Simulation summary

Stillinger-Weber (force field) predicts that an atomically thin sheet of WSSe (+1% uniaxial strain along the shortest lattice vector) has a total energy per atom referenced to zero strain of 1.122 meV/atom and a uniaxial membrane stress (negative in compression) of 1.199 N/m.